Computed values

With r2SCAN+rVV10 with HSE06 band edges, we obtain for F-43m ZnSe(111)B on P63mc CdBr2(0001) [4H polytype], fit 2 a ΔE$_v$ (film relative to the substrate) of 2.79 eV and a ΔE$_c$ (film relative to the substrate) of 1.24 eV.